Q: What does r2SCAN give for SrGeF6 [R-3]?
A: The m* of holes parallel to the (001) plane is 19 mₑ and the mh* along c is 10 mₑ.